Calculated properties

amorphous As19Ge11Se70 by DFT (r2SCAN) (remark: a learned potential made the glass) => low-frequency dielectric constant 9.434
amorphous 76.7SnO2–7.8Ga2O3–12.2SiO2–3.3In2O3 (mol%) by DFT (r2SCAN) (remark: a learned potential made the glass) => low-frequency dielectric constant 13.033
amorphous 30.7Nb2O5–44.4TiO2–24.8TeO2 (mol%) by DFT (r2SCAN) (remark: a learned potential made the glass) => low-frequency dielectric constant 25.261
amorphous Ge30As21Se49 by DFT (r2SCAN) (remark: a learned potential made the glass) => low-frequency dielectric constant 12.861